1. B1 magnesium sulfide, (001)-oriented surface, atoms: as cut: DFT-r2SCAN ionisation potential from a semi-local functional 4.90 eV, electron affinity at the semilocal level 1.44 eV
2. Heusler Co2HfAl, (111)-oriented surface: DFT-r2SCAN surface energy γ 2.71 J/m2
3. InClF2 (space group C2221): r²SCAN+rVV10 ΔHf -2.36 eV atom⁻¹
4. K2TiGeO5 (space group P4/nmm, no. 129): DFT-r2SCAN net spin moment 0.00 μB/atom
5. Sr3IrAsH5 (space group P-6, no. 174): DFT-r2SCAN mean atomic volume 16.5 Å³/atom
6. CsHf2ZrTiN5 (space group R3m, no. 160): r²SCAN+rVV10 mean atomic volume 13.3 Å³/atom
7. Sc6Nb2C7 (space group C2): DFT-r2SCAN net spin moment 0.00 μB/atom
8. BiSc2SbO8 (space group Imm2, no. 44): an optimally tuned hybrid (PBE-based, with a spin-orbit correction) offset of the lowest direct gap above the band gap, calculated with the optimally tuned hybrid 0.00 eV